Relaxed structures from a DFT study of a Ga vacancy near the interface of Si3N4 on the polar faces of Al0.25Ga0.75N

They can include metastable forms and reference structures, such as a clean host or a free molecule. Learned potentials proposed many of the starting structures, and made any amorphous part.

A periodic cell (Al20Ga54H21N146Si50, charge +1, net moment 4 μB), relaxed in HSE06:
291
Lattice="11.4786 0 0 -0.4415 11.4701 0 -0.3003 -0.2072 23.7841" pbc="T T T"
H 7.279 10.329 0.014
N 10.197 1.203 0.468
N 0.038 6.63 0.53
N 9.174 4.407 0.672
N 6.99 1.982 0.797
N 3.831 2.715 0.829
N 0.751 3.522 0.83
N 6.088 5.026 0.76
N 2.123 8.899 0.834
N 10.561 9.68 0.82
N 4.304 11.077 0.766
N 8.303 7.369 0.912
N 5.239 8.039 0.9
N 1.637 0.415 0.959
N 3.1 5.801 0.959
N 7.467 10.423 1
Ga 8.742 2.498 1.229
Al 0.405 1.68 1.342
Ga 10.138 7.854 1.317
Al 9.248 10.97 1.302
Ga 6.533 0.277 1.413
Ga 3.365 0.894 1.424
Ga 5.685 3.191 1.389
Ga 2.577 4.091 1.449
Ga 10.95 4.868 1.382
Ga 7.831 5.568 1.429
Al 4.763 6.266 1.444
Ga 1.79 7.048 1.354
Al 0.838 10.186 1.409
Ga 6.981 8.63 1.52
Ga 3.901 9.329 1.481
N 8.787 2.513 3.244
N 9.224 10.934 3.228
N 0.355 1.756 3.259
N 10.961 4.837 3.297
N 10.098 7.834 3.286
N 0.859 10.07 3.324
N 6.521 0.205 3.364
N 3.494 0.952 3.374
N 5.659 3.316 3.352
N 2.574 4.048 3.4
N 7.822 5.537 3.355
N 4.826 6.325 3.367
N 1.736 7.106 3.354
N 6.94 8.609 3.431
N 3.898 9.319 3.409
Ga 1.686 0.45 3.886
Ga 10.096 1.246 3.917
Ga 6.996 2.01 3.917
Ga 9.201 4.282 3.937
Al 3.042 5.822 3.903
Ga 8.314 7.333 3.942
Ga 10.543 9.642 3.896
Ga 7.441 10.428 3.94
Ga 3.902 2.75 3.979
Ga 0.803 3.516 3.952
Al 6.085 5.049 3.962
Ga -0.026 6.594 3.96
Al 5.211 8.074 4
Al 2.143 8.844 3.972
Ga 4.341 11.139 4.024
N 3 5.834 5.84
N 1.692 0.461 5.867
N 10.1 1.227 5.873
N 6.989 1.95 5.899
N 3.894 2.742 5.926
N 0.776 3.532 5.914
N 9.252 4.294 5.895
N 6.103 5.032 5.851
N -0.02 6.54 5.912
N 8.313 7.348 5.88
N 5.189 8.122 5.886
N 2.168 8.837 5.875
N 10.533 9.638 5.879
N 7.411 10.444 5.896
N 4.364 11.123 5.983
Ga 10.104 7.843 6.428
Al 6.544 0.206 6.522
Ga 0.385 1.728 6.542
Ga 8.762 2.491 6.503
Ga 5.667 3.249 6.523
Ga 2.57 4.043 6.509
Al 10.985 4.789 6.507
Ga 7.867 5.546 6.478
Ga 4.773 6.311 6.502
Al 1.727 7.084 6.47
Ga 6.969 8.639 6.483
Al 3.892 9.357 6.512
Ga 0.839 10.137 6.471
Ga 9.202 10.912 6.466
Ga 3.449 0.959 6.551
N 10.025 7.603 8.332
N 6.526 0.211 8.436
N 10.999 4.765 8.411
N 7.81 5.527 8.421
N 1.735 7.088 8.372
N 6.936 8.622 8.44
N 3.927 9.321 8.411
N 1.089 10.247 8.415
N 9.027 11.072 8.392
N 3.424 1.002 8.524
N 0.416 1.69 8.529
N 8.759 2.498 8.455
N 5.63 3.273 8.486
N 2.612 4.001 8.478
N 4.827 6.307 8.469
Ga 9.199 4.308 9.024
Al 6.096 5.016 9.049
Ga 0.009 6.554 9.029
Ga 8.243 7.327 9.017
Al 5.216 8.077 9.026
Ga 10.104 1.263 9.141
Ga 6.979 1.994 9.091
Al 3.903 2.758 9.1
Ga 0.853 3.506 9.133
Ga 3.032 5.8 9.089
Ga 2.182 8.817 9.139
Ga 7.377 10.386 9.121
Ga 4.301 11.13 9.067
Al 1.725 0.493 9.197
N 9.201 4.321 10.949
N 6.131 5.004 10.944
N -0.01 6.654 10.941
N 8.346 7.396 10.913
N 5.215 8.086 10.915
N 3.903 2.768 11.001
N 2.964 5.847 11.037
N 4.266 11.047 11.01
N 1.676 0.443 11.102
N 10.067 1.29 11.073
N 7.039 1.985 11.063
N 0.821 3.495 11.13
N 2.175 8.818 11.098
N 7.438 10.418 11.073
Ga 10.972 4.866 11.533
Ga 6.458 0.18 11.608
Al 8.782 2.591 11.584
Ga 5.669 3.232 11.636
Ga 7.862 5.622 11.586
Ga 4.785 6.272 11.565
Ga 10.097 7.883 11.578
Ga 6.982 8.601 11.579
Al 3.937 9.265 11.614
Ga 3.479 0.973 11.711
Al 0.353 1.708 11.671
Al 1.677 7.079 11.692
N 10.555 9.786 11.715
Ga 2.607 4.061 11.79
Ga 9.085 11.081 11.884
Ga 1.006 10.143 11.985
H 0.238 1.505 13.244
H 3.669 1.118 13.289
N 6.098 0.056 13.441
N 8.942 2.958 13.389
N 10.808 5.209 13.454
N 8.09 5.781 13.494
N 5.018 6.107 13.458
N 9.992 7.807 13.478
N 6.979 8.28 13.454
N 1.395 7.179 13.556
N 4.069 8.689 13.561
N 5.57 3.15 13.734
N 2.95 4.292 13.662
N 9.012 0.032 13.849
H 6.54 3.405 13.947
H -0.01 4.542 13.885
Si 9.162 4.577 13.935
N 1.631 9.854 13.864
Si 8.392 7.422 14.014
H 4.273 9.62 13.957
Si -0.204 6.848 14.124
Si 5.492 7.615 14.053
Si 4.55 4.661 14.224
H 0.457 2.655 14.316
Si 2.404 8.35 14.34
H 9.315 11.009 14.4
Si 5.609 1.379 14.481
Si 6.945 11.224 14.518
Si 8.836 1.76 14.597
N 0.559 3.404 15.01
Si 2.178 3.917 15.132
Si 0.915 10.618 15.142
N 7.258 1.419 15.177
N 1.531 0.821 15.391
N 10.685 10.66 15.539
N 9.212 4.326 15.598
N 3.378 2.756 15.707
N 8.468 7.875 15.712
N 4.661 0.488 15.781
N 10.108 1.853 15.777
N 5.693 7.665 15.76
N 6.582 10.193 15.796
N -0.388 6.801 15.868
Si 10.627 3.472 16.034
N 4.7 4.851 15.952
N 2.815 8.05 16.021
Si -0.092 0.819 16.148
Si 3.029 1.199 16.154
H 9.037 5.107 16.215
N 1.945 5.268 16.254
Si 7.036 8.605 16.297
Si 9.805 7.595 16.755
Si 4.381 7.94 16.761
N 1.288 10.031 16.769
Si 5.266 10.88 16.793
H 6.419 2.078 16.941
Si 4.535 3.361 16.852
Si 0.491 5.762 17.013
Si 3.437 5.41 17.062
Si -0.365 10.209 17.164
N 4.244 9.586 17.386
N 11.072 4.228 17.473
Si 2.513 9.168 17.464
N 5.687 2.376 17.589
H 6.813 6.06 17.696
N 2.589 1.375 17.793
N 10.297 8.924 17.794
N -0.144 0.325 17.866
N 9.402 6.44 17.942
N 6.842 0.135 18.039
N 4.057 6.714 17.96
N 7.082 8.781 18.009
N 3.491 4.021 18.063
H 2.035 0.637 18.198
N 0.604 6.76 18.442
H 8.733 2.159 18.559
Si 7.931 6.003 18.652
Si 7.366 10.374 18.737
Si 2.674 2.746 18.803
Si 10.064 3.902 18.913
Si 5.9 1.293 19.018
N 9.654 2.221 18.98
N 8.357 4.44 19.202
Si 10.569 6.524 19.23
N 2.113 8.851 19.193
Si 10.363 0.695 19.281
N 8.976 10.683 19.356
Si 10.106 9.307 19.495
Si 6.501 8.134 19.572
Si 4.274 6.288 19.68
N 4.979 -0.057 19.813
N 1.302 3.041 19.829
Si 1.603 7.273 19.794
N 10.935 4.991 19.935
N 3.821 2.302 19.977
N 5.423 4.915 20.032
N 2.563 5.869 20.129
N 7.497 6.869 20.101
N 4.895 7.935 20.125
N 6.4 2.494 20.23
N 9.895 7.783 20.172
N 6.639 9.762 20.172
Si 7.105 4.066 20.295
N 2.139 0.327 20.357
N -0.026 9.897 20.442
Si 1.719 10.071 20.429
Si 1.129 4.668 20.471
Si 4.897 3.375 20.615
Si 3.771 0.74 20.654
Si 4.784 9.748 20.654
Si 1.129 1.606 20.905
N 10.991 0.941 20.999
H -0.382 10.711 20.956
Si 8.69 7.38 21.321
N 0.694 7.369 21.402
H 0.149 8.229 21.352
N 3.141 9.895 21.521
Si 7.263 10.097 21.769
N 8.374 0.282 22.015
N 7.345 4.332 22.033
N 0.774 4.833 22.183
N 9.542 6.034 22.212
N 8.199 8.747 22.179
H 7.566 0.835 22.317
N 4.067 0.946 22.331
N 4.505 3.65 22.268
N 5.532 10.156 22.256
Si 9.81 1.259 22.37
N 1.667 2.3 22.395
N 10.107 3.038 22.378
H 5.461 6.146 22.395
Si -0.171 6.241 22.488
Si 8.956 4.408 22.682
Si 5.76 4.755 22.788
Si 4.052 10.834 22.801
Si 3.42 2.417 22.891
Si 0.367 3.352 22.89
H 1.892 8.683 23.598
H 10.211 9.455 23.582
H 7.952 7.321 23.686
H 4.963 7.878 23.665

A periodic cell (Al20Ga54H21N146Si50, charge +1), relaxed in HSE06:
291
Lattice="11.4786 0 0 -0.4415 11.4701 0 -0.3003 -0.2072 23.7841" pbc="T T T"
H 7.277 10.33 0.014
N 10.197 1.203 0.468
N 0.038 6.63 0.53
N 9.174 4.407 0.672
N 6.989 1.981 0.797
N 3.831 2.715 0.829
N 0.751 3.522 0.83
N 6.088 5.026 0.761
N 2.123 8.899 0.834
N 10.561 9.68 0.82
N 4.304 11.077 0.767
N 8.303 7.369 0.912
N 5.239 8.039 0.901
N 1.636 0.415 0.959
N 3.1 5.801 0.959
N 7.466 10.423 1
Ga 8.742 2.498 1.23
Al 0.404 1.679 1.342
Ga 10.138 7.854 1.317
Al 9.248 10.97 1.302
Ga 6.533 0.277 1.414
Ga 3.365 0.894 1.424
Ga 5.685 3.191 1.389
Ga 2.577 4.09 1.45
Ga 10.95 4.868 1.382
Ga 7.831 5.568 1.429
Al 4.763 6.266 1.444
Ga 1.789 7.048 1.355
Al 0.838 10.186 1.409
Ga 6.981 8.63 1.52
Ga 3.901 9.329 1.481
N 8.787 2.513 3.245
N 9.223 10.934 3.227
N 0.355 1.756 3.26
N 10.961 4.837 3.298
N 10.098 7.833 3.286
N 0.859 10.07 3.324
N 6.521 0.204 3.364
N 3.494 0.952 3.375
N 5.659 3.316 3.352
N 2.574 4.048 3.4
N 7.822 5.537 3.355
N 4.826 6.324 3.368
N 1.735 7.106 3.354
N 6.94 8.609 3.431
N 3.897 9.319 3.409
Ga 1.686 0.45 3.886
Ga 10.096 1.246 3.917
Ga 6.996 2.01 3.917
Ga 9.201 4.281 3.938
Al 3.042 5.822 3.903
Ga 8.314 7.333 3.942
Ga 10.543 9.642 3.896
Ga 7.441 10.428 3.94
Ga 3.902 2.75 3.979
Ga 0.803 3.515 3.953
Al 6.085 5.049 3.963
Ga -0.026 6.594 3.96
Al 5.211 8.074 4
Al 2.143 8.844 3.972
Ga 4.341 11.139 4.024
N 3 5.834 5.84
N 1.692 0.46 5.868
N 10.099 1.226 5.874
N 6.989 1.95 5.899
N 3.894 2.742 5.926
N 0.776 3.532 5.915
N 9.251 4.293 5.896
N 6.103 5.032 5.852
N -0.02 6.541 5.912
N 8.314 7.348 5.88
N 5.188 8.122 5.886
N 2.168 8.837 5.875
N 10.533 9.638 5.878
N 7.411 10.444 5.896
N 4.364 11.122 5.983
Ga 10.105 7.844 6.428
Al 6.544 0.206 6.522
Ga 0.385 1.728 6.543
Ga 8.762 2.491 6.504
Ga 5.667 3.249 6.523
Ga 2.57 4.043 6.509
Al 10.984 4.789 6.507
Ga 7.867 5.546 6.478
Ga 4.773 6.311 6.502
Al 1.727 7.084 6.47
Ga 6.969 8.639 6.483
Al 3.892 9.357 6.512
Ga 0.838 10.137 6.471
Ga 9.202 10.911 6.467
Ga 3.449 0.958 6.552
N 10.027 7.612 8.333
N 6.526 0.21 8.436
N 10.998 4.767 8.411
N 7.811 5.528 8.421
N 1.736 7.088 8.373
N 6.935 8.622 8.44
N 3.926 9.321 8.411
N 1.084 10.245 8.417
N 9.031 11.066 8.394
N 3.423 1.001 8.524
N 0.416 1.691 8.529
N 8.759 2.497 8.455
N 5.631 3.273 8.487
N 2.612 4.001 8.478
N 4.827 6.306 8.469
Ga 9.199 4.308 9.024
Al 6.096 5.017 9.049
Ga 0.009 6.557 9.03
Ga 8.244 7.329 9.017
Al 5.216 8.077 9.027
Ga 10.105 1.261 9.142
Ga 6.98 1.994 9.091
Al 3.902 2.758 9.1
Ga 0.853 3.507 9.133
Ga 3.033 5.8 9.089
Ga 2.182 8.816 9.139
Ga 7.377 10.386 9.121
Ga 4.301 11.129 9.067
Al 1.723 0.493 9.198
N 9.201 4.321 10.949
N 6.131 5.004 10.944
N -0.01 6.655 10.941
N 8.346 7.396 10.912
N 5.216 8.086 10.915
N 3.903 2.768 11.001
N 2.964 5.847 11.037
N 4.266 11.048 11.01
N 1.677 0.444 11.103
N 10.067 1.291 11.073
N 7.04 1.985 11.063
N 0.821 3.496 11.13
N 2.175 8.818 11.097
N 7.438 10.418 11.073
Ga 10.972 4.866 11.533
Ga 6.458 0.179 11.608
Al 8.782 2.591 11.584
Ga 5.669 3.232 11.636
Ga 7.863 5.622 11.586
Ga 4.785 6.272 11.565
Ga 10.097 7.883 11.579
Ga 6.982 8.601 11.579
Al 3.937 9.265 11.614
Ga 3.48 0.974 11.711
Al 0.353 1.709 11.671
Al 1.677 7.08 11.692
N 10.555 9.786 11.71
Ga 2.608 4.061 11.79
Ga 9.084 11.081 11.883
Ga 1.007 10.143 11.984
H 0.237 1.507 13.244
H 3.672 1.119 13.29
N 6.099 0.056 13.44
N 8.942 2.958 13.388
N 10.808 5.21 13.454
N 8.09 5.781 13.494
N 5.018 6.107 13.457
N 9.992 7.808 13.479
N 6.979 8.279 13.454
N 1.395 7.179 13.556
N 4.069 8.689 13.561
N 5.57 3.15 13.734
N 2.95 4.292 13.661
N 9.013 0.031 13.848
H 6.541 3.405 13.947
H -0.01 4.543 13.884
Si 9.162 4.577 13.935
N 1.631 9.854 13.863
Si 8.392 7.422 14.014
H 4.274 9.62 13.957
Si -0.204 6.848 14.124
Si 5.493 7.615 14.053
Si 4.55 4.661 14.224
H 0.457 2.655 14.316
Si 2.404 8.35 14.34
H 9.315 11.009 14.399
Si 5.609 1.378 14.48
Si 6.946 11.224 14.518
Si 8.836 1.76 14.597
N 0.559 3.404 15.009
Si 2.178 3.917 15.132
Si 0.915 10.618 15.142
N 7.259 1.419 15.177
N 1.531 0.821 15.391
N 10.685 10.66 15.538
N 9.212 4.326 15.598
N 3.378 2.756 15.707
N 8.468 7.874 15.712
N 4.662 0.488 15.781
N 10.108 1.853 15.777
N 5.693 7.665 15.76
N 6.583 10.193 15.796
N -0.388 6.801 15.867
Si 10.627 3.472 16.034
N 4.7 4.851 15.952
N 2.815 8.05 16.021
Si -0.092 0.819 16.148
Si 3.029 1.199 16.154
H 9.037 5.107 16.215
N 1.945 5.268 16.254
Si 7.036 8.604 16.297
Si 9.805 7.594 16.755
Si 4.381 7.94 16.761
N 1.288 10.031 16.769
Si 5.266 10.88 16.793
H 6.419 2.078 16.94
Si 4.535 3.361 16.852
Si 0.491 5.763 17.013
Si 3.437 5.41 17.062
Si -0.365 10.209 17.163
N 4.243 9.586 17.386
N 11.071 4.228 17.473
Si 2.513 9.168 17.464
N 5.687 2.376 17.589
H 6.812 6.06 17.696
N 2.59 1.375 17.793
N 10.297 8.924 17.794
N -0.144 0.325 17.866
N 9.402 6.439 17.942
N 6.842 0.135 18.039
N 4.057 6.714 17.96
N 7.082 8.781 18.009
N 3.491 4.021 18.063
H 2.035 0.636 18.198
N 0.604 6.76 18.441
H 8.733 2.159 18.558
Si 7.931 6.003 18.652
Si 7.366 10.374 18.737
Si 2.674 2.745 18.803
Si 10.063 3.902 18.912
Si 5.9 1.293 19.018
N 9.654 2.221 18.98
N 8.357 4.44 19.202
Si 10.569 6.524 19.23
N 2.113 8.851 19.193
Si 10.363 0.695 19.281
N 8.976 10.683 19.356
Si 10.106 9.307 19.495
Si 6.501 8.134 19.572
Si 4.274 6.288 19.68
N 4.979 -0.057 19.813
N 1.303 3.041 19.829
Si 1.603 7.273 19.793
N 10.935 4.991 19.935
N 3.821 2.302 19.977
N 5.423 4.915 20.032
N 2.563 5.869 20.129
N 7.497 6.869 20.101
N 4.895 7.935 20.125
N 6.4 2.494 20.23
N 9.895 7.783 20.172
N 6.639 9.762 20.172
Si 7.105 4.066 20.295
N 2.139 0.327 20.357
N -0.026 9.897 20.442
Si 1.719 10.071 20.428
Si 1.129 4.668 20.471
Si 4.897 3.375 20.615
Si 3.771 0.74 20.654
Si 4.784 9.748 20.654
Si 1.129 1.606 20.905
N 10.99 0.941 20.999
H -0.382 10.711 20.956
Si 8.69 7.381 21.32
N 0.694 7.369 21.402
H 0.149 8.228 21.352
N 3.141 9.895 21.521
Si 7.263 10.097 21.769
N 8.374 0.282 22.015
N 7.345 4.332 22.034
N 0.774 4.833 22.183
N 9.542 6.034 22.212
N 8.199 8.747 22.179
H 7.566 0.835 22.316
N 4.067 0.946 22.331
N 4.505 3.65 22.268
N 5.532 10.156 22.256
Si 9.81 1.259 22.37
N 1.667 2.3 22.395
N 10.107 3.038 22.378
H 5.461 6.146 22.396
Si -0.171 6.241 22.488
Si 8.956 4.408 22.683
Si 5.76 4.755 22.789
Si 4.052 10.834 22.801
Si 3.42 2.417 22.891
Si 0.367 3.352 22.89
H 1.892 8.683 23.598
H 10.211 9.454 23.582
H 7.952 7.321 23.686
H 4.963 7.878 23.665
